First-principles data

At the MACE-MPA-0 (machine-learned potential) level, a phosphorus-for-oxygen substitution (next to 1 Ru) in K2NiF4-type distrontium ruthenate (1/20 substitution) shows a substitution energy of 4.44 eV.